First-principles data

DFT-r2SCAN gives the V(Si)-Sn(Si) complex in alpha-quartz silica (#154) (most stable configuration of each charge state) (remark: depends on the cell's size; not checked against measurements) a defect relaxation volume for q = 0 of -5.2 Å³, a rate of change of formation energy with (001) in-plane biaxial tensile strain at charge 0 of -52 meV/%, a rate of change of the formation energy with uniaxial-stress tensile strain along [100], q = 0, lowest value over orientations of -54 meV/% and a strain sensitivity of the defect formation energy under [100] uniaxial tensile stress, signed maximum over orientations (q = 0) of 4 meV/%.

DD-r2SCAN gives the S(O)-La(Hf) complex in m-hafnium oxide (most stable configuration of each charge state) (remark: not checked against measurements) a relaxation volume of the defect with charge -1, electron chemical potential at the VBM of 16.1 Å³, a relaxation volume ΔV_rel of the -1 charge state, Fermi energy at the conduction band edge of 14.9 Å³, a change in formation energy per unit tensile biaxial strain in the (001) plane for charge state -1 with the Fermi level at the valence band maximum of -559 meV/% and a strain coefficient of the formation energy for uniaxial stress along [100], tension positive, charge state q = -1, E_F = VBM of -119 meV/%.

DD-r2SCAN gives the C(N)-Be(Al) complex in aluminum nitride (most stable configuration of each charge state) (remark: not checked against measurements) a defect relaxation volume for q = 0 of 1.1 Å³, a rate of change of formation energy with (001) in-plane biaxial tensile strain at charge 0 of -30 meV/% and a dE_f/dε (uniaxial stress ∥ [100], tensile ε > 0, q = 0) of -11 meV/%.

DD-r2SCAN predicts that the S(Si)-S(Si) complex in silicon (most stable configuration of each charge state) has a defect relaxation volume for q = 0 of -1.9 Å³, a rate of change of formation energy with (001) in-plane biaxial tensile strain at charge 0 of 15 meV/%, a rate of change of the formation energy with uniaxial-stress tensile strain along [110], q = 0, lowest value over orientations of -19 meV/% and a strain sensitivity of the defect formation energy under [110] uniaxial tensile stress, signed maximum over orientations (q = 0) of 33 meV/%.

HSEsol gives the V(O)-Hf(Y) complex in cubic yttrium oxide (#206) (most stable configuration of each charge state) (remark: not checked against measurements) a defect relaxation volume for q = 0 of -4.5 Å³.

DFT-r2SCAN gives the Zn(Al)-Hf(Al) complex in α-alumina (#167) (most stable configuration of each charge state) (remark: not checked against measurements) a relaxation volume of the defect with charge -1, electron chemical potential at the VBM of 17.2 Å³ and a relaxation volume ΔV_rel of the -1 charge state, Fermi energy at the conduction band edge of 9.2 Å³.

DFT-HSE06 predicts that the Zr(Ga)-Li(Ga) complex in beta-gallium oxide (#12) (most stable configuration of each charge state) (remark: not checked against measurements) has a defect relaxation volume for q = 0 of 8.7 Å³.

DD-r2SCAN gives B on Si's site next to La on Hf's site in HfSiO4 (I41/amd) (in its lowest form at each charge) (remark: the pair may not be bound; not checked against measurements) a relaxation volume of the defect with charge -2, electron chemical potential at the VBM of 11.9 Å³, a relaxation volume ΔV_rel of the -2 charge state, Fermi energy at the conduction band edge of 4.1 Å³, a change in formation energy per unit tensile biaxial strain in the (001) plane for charge state -2 with the Fermi level at the valence band maximum of -286 meV/%, a lowest slope of formation energy vs. tensile strain among defect orientations, uniaxial stress along [100], charge -2, Fermi level at the valence band maximum of -138 meV/% and a max. dE_f/dε over orientations (uniaxial stress ∥ [100], tensile ε > 0, q = -2, E_F = E_VBM) of -133 meV/%.